Simulation summary

- amorphous SiO$_{2}$ with 4.1 F atoms/nm², C atom (bonded to H, 2 C and Hf; one of 8 alike) of intact adsorbed Hf(MeCp)2Me(OMe), at a coverage of 0.69/nm²: HSE06 ΔSCF on r2SCAN+rVV10 geometries (remark: its lab check passed, but had no case like this; one small patch, and a learned potential made the glass; the surface is metastable, as it has a lower form; partly dissociated, with a bond stretched by over 18%) binding energy E$_{b}$ of the carbon 1s level with respect to the vacuum level of the surface without adsorbates (calibrated to one measured line) 290.48 eV